Calculations on the gas-phase reaction LaCp2Br → LaCp2 + Br with CCSD(T)//PBE0-D3(BJ) (remark: not checked against measurements; a large T1 diagnostic) yield a bond dissociation enthalpy at 298 K of 471.1 kJ/mol.
With PBE0-D3(BJ), we obtain for the gas-phase reaction As(OEt)3 → As(OH)(OEt)2 + C2H4 (remark: not checked against measurements) a ΔH^‡(298 K), single step of 242.7 kJ/mol and an activation entropy ΔS‡ at T = 298 K and p = 1 bar for a single step of -7 J/(mol K).
With scalar-relativistic r2SCAN, we obtain for a single gas-phase pair of neutral B and W atoms (lowest electronic state found, relative to the separate atoms) (remark: not checked against measurements) a V(r = 0.45 Å) of 790.9 eV, a V(r = 0.5 Å) of 575.9 eV and a V(r = 0.6 Å) of 322.8 eV.
With ωB97M-V//ωB97X-D3(BJ), we obtain for the gas-phase reaction Ru(cyclo[CHCHCHCHN])(EtCp) + SiF(OSiH3)3 → Ru(EtCp)F + Si(OSiH3)3(cyclo[NCHCHCHCH]) (second reactant: a molecular model of a fluoride; surface modeled: silica) (remark: not checked against measurements) an enthalpy change of the reaction at 298 K of 237.4 kJ/mol, a Gibbs free energy of the products relative to the reactants at 100 °C and 1 bar of 223.8 kJ/mol, a Gibbs free energy of the products relative to the reactants at 200 °C and 1 bar of 221.2 kJ/mol, a Gibbs free energy of the products relative to the reactants at 300 °C and 1 bar of 218.7 kJ/mol and a Gibbs free energy of the products relative to the reactants at 400 °C and 1 bar of 216.4 kJ/mol.